Computed values

With r2SCAN+rVV10//rev-vdW-DF2, we obtain for monoclinic RhI3 (C2/m, #12) (remark: not checked against measurements) a ΔEf (from solid Rh and I₂ gas) of -0.7 eV per atom.
With B2GP-PLYP-D3(BJ)//ωB97X-D3(BJ), we obtain for gaseous SeS (name: selenium monosulfide) an electron affinity E(optimized neutral) − E(optimized anion) of 1.74 eV.
With r2SCAN, we obtain for an O atom (bonded to 1 Ga and 2 Zn; 3.85 Å from the defect) at interstitial H (charge -1; as a hydroxyl; nearest metals Zn at 2.5 Å, Zn at 2.5 Å, Zn at 2.6 Å, Zn at 2.8 Å and Zn at 3.0 Å) in amorphous In-Ga-Zn oxide (In:Ga:Zn = 1:3:6) (remark: not checked against measurements; a learned potential made the glass; it may ionize in a larger cell; metals trap two of the electrons, and in HSE06 such forms are almost never as stable as charge +1; without the cell's charged background, about 0.2 eV higher per unit of positive charge; with the core hole its sign may differ) an O 1s XPS binding energy shift (initial-state approximation) referenced to the mean of all O sites in the defect-free film of -0.63 eV and an initial-state chemical shift of the O 1s XPS binding energy from the same atom's defect-free value of -0.55 eV.
With PBEsol + defect scattering theory, we obtain for a W_Al center in tetragonal Al3Zr (I4/mmm, #139) (Al 4c site, D0_23 structure) (remark: not checked against measurements) a Δρ0,avg/c in the dilute limit of 40.1 μΩ cm per at.%.
Calculations on an O atom (bonded to 2 In and 1 Ga; 3.70 Å from the defect) at an O vacancy holding two H (charge +2; as one H on metal and a hydroxyl; the missing O was bonded to 3 Ga; nearest metals Ga at 1.6 Å, Ga at 2.1 Å, Ga at 2.7 Å, Ga at 2.9 Å and In at 3.4 Å) in a-InGaZnO4 model prepared by cooling at 3 K/ps with HSE06 on r2SCAN geometries (remark: such values missed their lab check; a learned potential made the glass; includes a lasting rearrangement of the glass) yield a ¹⁷O C_Q of 4.71 MHz.
Calculations on the reaction HCOOH* → HCOO* + H* on Mo(110) precovered with 6.2 O per nm² (1.12 nm² cell) with harmonic transition-state theory on rev-vdW-DF2 (remark: this method missed its lab check on clean surfaces' barriers; the layer rearranges into a higher form than its reference, and a lower one may exist; the barrier may be too high, as the path starts above the reactants' lowest state) yield a log10 of the forward rate constant in s⁻¹ at 200 °C of 10.1, a log10 of the forward rate constant in s⁻¹ at 300 °C of 10.9 and a log10 of the forward rate constant in s⁻¹ at 400 °C of 11.5.
Calculations on the reaction COH* → OH* + C* on Ru(0001) with rev-vdW-DF2 (remark: not checked against measurements) yield a reaction energy E_rxn, non-interacting separate adsorbates of -0.27 eV.
Calculations on an orthorhombic (Pca2_1) Hf0.5Zr0.5O2(001) ferroelectric capacitor with Ti-terminated TiN(111) electrodes at zero bias (ordered-alloy film of 8 cation layers, rocksalt TiN strained to the film lattice, monodomain with sharp interfaces, P relative to cubic fluorite, 1/6 O added per outermost cation at the top interface, P directed away from the top electrode) with TASK on r2SCAN+rVV10 geometries (remark: not checked against measurements; the film became distorted at an interface) yield a normal component of the electric field within the film (negative if directed against the polarisation) of -2.1 MV/cm.
With rev-vdW-DF2//r2SCAN+rVV10, we obtain for the reaction O(surface) + 1/2 S2(g) → S(surface) + 1/2 O2(g) on S-substituted amorphous HfO2 (0.8 O/nm² replaced, initially bare surface) (1.20 nm² supercell) (remark: not checked against measurements; one patch of a glass that a learned potential made) an avg. reaction energy, zero to current coverage of 1.33 eV.
With a mean-field microkinetic model on r2SCAN+rVV10//rev-vdW-DF2 (worse than guessing on published processes), we obtain for thermal ALD of Rh on the Rh(111) surface from alternating pulses of Rh(CH2CHCH2)(CO)2 and 1,3-cyclohexadiene (CHD) (doses: 10 Pa for 2 s then 100 Pa for 10 s, with 5 s purges, chd: 1,3-cyclohexadiene) (remark: this model missed its lab check; the model has no sink for the precursor's carbon, so any that stays limits growth; no sign that the precursor is stable; the slab's lower magnetic state isn't used) a high-temperature end of the ALD window for a scan from 50 to 400 °C of 125 °C.
Calculations on the gas-phase dissociation Me2SO → CH3S(O)CH2 + H (parent molecule: dimethyl sulfoxide) with CCSD(T)//ωB97X-D3(BJ) (remark: not checked against measurements) yield a bond dissociation energy at 0 K of 4.32 eV.
Calculations on (Zn, W)-codoped w-AlN with Zn on 6.25% and W on 2.08% of cation sites (stress-free, Al44Zn3WN48 SQS supercell, one configuration) with r2SCAN+rVV10 yield a piezoelectrically stiffened longitudinal sound velocity along the c axis of 10.13 km s⁻¹.
Calculations on randomly distributed Ti vacancies in orthorhombic Al2Ti (Cmmm, #65) (c = 6.2/100 per lattice site, or 19% relative to Ti sites only) with PBEsol yield an RMS atomic displacement from lattice sites of 0.06 angstrom and a largest principal strain against the perfect crystal at equal volume (in any cell, uncertain by up to 2 points) of 1.1 %.
With transition-state theory on r2SCAN+rVV10, we obtain for the reaction MoCl5 → MoCl4* + Cl* at a full inhibitor layer of benzenethiol (bound by PhSH → C6H5* + S* + ½ H2; 2.0 per nm²), less one molecule per cell, on bare W(110) (1.48 nm² cell, gas at 10 Pa) (remark: not checked against measurements; from a constrained structure, not a true saddle; with estimated vibrations) a base-10 logarithm of the reverse rate coefficient in s⁻¹ at 400 °C of 7.9 and a log10 γ (γ = reaction probability per collision) at 400 °C of 0.0.
Calculations on an unsupported 3-cation-layer (111) slab cleaved from ferroelectric o-ZrO2 (Pca21) (polarized along c, with OH⁻ and H⁺ bound to the positive and negative surfaces respectively, each at a coverage of 1 per 46 Å²) with r2SCAN+rVV10 (remark: not checked against measurements) yield a polar displacement at the film centre normalised to bulk, projected on the bulk polarisation direction of 108 %, an absolute in-plane polar displacement of the cations with respect to the anions at mid-film of 0.245 angstrom and a relative cation–anion displacement at the centre of the film (positive for cations shifted towards the positive surface) of 0.193 angstrom.
Calculations on the F-P complex formed by replacing two Cu atoms with one F and one P in cubic Cu (Fm-3m, #225) (separated by 3.93 Å, their lattice sites by 4.37 Å, 2 host atoms adjacent to both, 108-site supercell) with r2SCAN yield an excess relaxation volume of the pair over the two separated defects combined of 0.3 Å3, a largest shift in position of any host atom of 0.08 angstrom, a q_Bader(F) of -0.75 e, a shortest F-Cu interatomic distance of 2.22 angstrom, a F off-site displacement of 0.47 angstrom and a q_Bader(P) of -0.57 e.